Calculated properties

As3Be4Rb in C2/m / PBEsol / computed band gap 0.31 eV
Cd2P2Ra (11-20) in P-3m1, slab thickness = 6.6 Å / N12-SX / computed band gap 1.09 eV
Fe5Pd2Pt3 (101) in P4/mmm, slab thickness = 10.6 Å / PBEsol / computed band gap 0.00 eV
MnS4Ti in C2/m / rVV10 / computed band gap 0.00 eV
ScAl2Si in I-4m2, (100) surface, 5.8 Å film / HSE06 / computed band gap 0.00 eV
CuLu3O6 in P-1 / HSE06 / computed band gap 1.93 eV
CHf2N2Nb2 (100) in Imm2, slab thickness = 6.6 Å / HSE06 / computed band gap 0.00 eV
Al2LaO6Sc in P4/mmm / mBJ / computed band gap 2.69 eV
Al8Fe3RuTi4 in P-43m / vdW-DF2 / computed band gap 0.25 eV
Al6CuNiTi4 in P-3m1 / PBEsol+DMFT / computed band gap 0.00 eV
AsO3Sc in R3m / PBEsol / computed band gap 4.03 eV
Hf3GaN in Cmcm, (110) surface, 6.4 Å film / HISS / computed band gap 0.00 eV